Computed values

Q: What does r²SCAN give for bcc Mo(100) with one adsorbed Mo atom per cell (surface unit cell of area 159 Å²) (remark: the bare face reconstructs in this cell)?
A: The mean adsorbate–surface bond length d(Mo–Mo) is 2.61 Å.